Calculated properties

Formula  System  Functional  Remark  Result
amorphous HfAl2O5  reaction Al-O + H2 → Al-H + H-O of one molecule with one Al-O bond, at one 1.8 Å bond picked for a low transition state, with the attacked Al bonded to 4 O, and the leaving O to 3 Al at angles of 120° and 131° to the bond  r2SCAN+rVV10  a learned potential made the glass; other bonds change too; rough, as the saddle's unstable mode wasn't resolved; includes a lasting rearrangement of the glass  ZPE(TS) − ZPE(free gas) − ZPE(empty glass) 0.15 eV
amorphous GeS2  reaction Ge-S + HBr → Ge-Br + H-S of one molecule with one Ge-S bond, at one 2.27 Å bond picked as typical, with the attacked Ge bonded to 4 S, and the leaving S to 2 Ge at an angle of 82° to the bond  r2SCAN+rVV10  a learned potential made the glass; rough, as the saddle's unstable mode wasn't resolved  ZPE(TS) − ZPE(free gas) − ZPE(empty glass) 0.06 eV
amorphous Y2Si2O7  reaction Y-O + NH3 → Y-NH2 + H-O of one molecule with one Y-O bond, at one 2.3 Å bond picked as typical, with the attacked Y bonded to 7 O, and the leaving O to 4 Y at angles of 98°, 105° and 125° to the bond  r2SCAN+rVV10  a learned potential made the glass; other bonds change too; the attacked bond doesn't fully break  ZPE(TS) − ZPE(free gas) − ZPE(empty glass) 0.03 eV; reaction-energy zero-point correction ΔZPE (free gas and pristine glass as reference) 0.10 eV
ZnSnO$_3$ in non-crystalline form  reaction Zn-O + H2O → Zn-OH + H-O of one molecule with one Zn-O bond, at one 1.98 Å bond picked for a low product, with the attacked Zn bonded to 5 O, and the leaving O to 2 Zn and 2 Sn at angles of 94°, 102° and 108° to the bond  r2SCAN+rVV10  a learned potential made the glass; other bonds change too; the attacked bond doesn't fully break  ZPE(TS) − ZPE(free gas) − ZPE(empty glass) 0.01 eV; reaction-energy zero-point correction ΔZPE (free gas and pristine glass as reference) 0.07 eV